First-principles data

LiTiNb2In2 (P4mm); r²SCAN; mass per unit volume 6.97 g/cm3; energy above the convex hull of competing phases 20 meV/atom; cohesive energy per atom 4.19 eV per atom; DOS at the Fermi level 0.69 per eV per atom
ZrTi3Fe8Si4 (Pm-3m); r²SCAN; mass per unit volume 7.08 g/cm3; cohesive energy per atom 5.18 eV per atom
monoclinic Na2O7Si3 (P2_1/c, no. 14); r2SCAN+rVV10; mass per unit volume 2.53 g/cm3; energy above the convex hull of competing phases 22 meV/atom; cohesive energy per atom 5.87 eV per atom
monoclinic ClO4Ta (P2_1, no. 4); r²SCAN; mass per unit volume 5.18 g/cm3; energy above the convex hull of competing phases 223 meV/atom; cohesive energy per atom 5.04 eV per atom
rhombohedral O3Sc2 (R-3c, no. 167); r2SCAN+D4; mass per unit volume 3.95 g/cm3; energy above the convex hull of competing phases 36 meV/atom [measured: O3Sc2 (cubic, Ia-3): density = 3.86 g/cm³]
monoclinic As2F7Rb (C2, no. 5); r²SCAN; mass per unit volume 3.69 g/cm3; energy above the convex hull of competing phases -2 meV/atom; cohesive energy per atom 3.73 eV per atom
monoclinic F24Ge2Sn4Ti3 (P2_1/c, no. 14); rev-vdW-DF2; mass per unit volume 4.14 g/cm3; energy above the convex hull of competing phases -4 meV/atom
InAlWO6 (P42nm); r²SCAN; mass per unit volume 7.15 g/cm3; energy above the convex hull of competing phases 34 meV/atom; cohesive energy per atom 5.87 eV per atom
hexagonal HNa (P6_3/mmc, no. 194); r²SCAN; mass per unit volume 1.45 g/cm3; energy above the convex hull of competing phases 23 meV/atom; cohesive energy per atom 1.98 eV per atom [measured: HNa (Fm-3m): cohesive energy = 1.98 eV per atom; HNa (rock salt, Fm-3m): density = 1.36 g/cm³ (X-ray density)]
orthorhombic O4TiZn2 (I2_12_12_1, no. 24); r²SCAN; mass per unit volume 5.34 g/cm3; cohesive energy per atom 5.05 eV per atom [measured: O4TiZn2 (spinel, Fd-3m): density = 5.12 g/cm³]
orthorhombic PtSr2 (Pnma, no. 62); LDA; mass per unit volume 6.33 g/cm3; DOS at the Fermi level 0.30 per eV per atom
cubic GeOsTi6 (Pm-3, no. 200); r²SCAN; mass per unit volume 7.18 g/cm3; energy above the convex hull of competing phases 79 meV/atom; cohesive energy per atom 5.41 eV per atom; DOS at the Fermi level 0.71 per eV per atom
LiCl3 (Pnma); r²SCAN; mass per unit volume 1.82 g/cm3; energy above the convex hull of competing phases 71 meV/atom; cohesive energy per atom 2.39 eV per atom
tetragonal HfN4Sr2Ti (P4mm, no. 99); r²SCAN; mass per unit volume 6.11 g/cm3; cohesive energy per atom 5.83 eV per atom
triclinic CdO6SrTe2 (P1, no. 1); r²SCAN; mass per unit volume 5.72 g/cm3; energy above the convex hull of competing phases 77 meV/atom; cohesive energy per atom 4.05 eV per atom
Zr2Se (P63/mmc); r2SCAN+D4; mass per unit volume 6.64 g/cm3; energy above the convex hull of competing phases 49 meV/atom; DOS at the Fermi level 0.47 per eV per atom